DFT results

Na3AgBr3I (Cm)
functional: PBEsol
mean electronic relative permittivity: 2.863
long-wavelength refractive index (mean over directions): 1.692

K3NaN4I2 (Cm)
functional: r2SCAN
density: 2.762 g/cm³
mean distance to the nearest neighbour: 2.178 Å
lattice constant a: 15.33 Å
lattice constant b: 4.491 Å
lattice constant c: 7.927 Å
β of the conventional cell: 97.53 °

MgLa2GeO6 (R-3), pressurized to 15 GPa
functional: HSE06
change in volume: -7.312 %

Li2ZrP2 (P-3m1)
functional: r2SCAN
lowest optical phonon at the zone centre (negative if imaginary): 161.9 cm⁻¹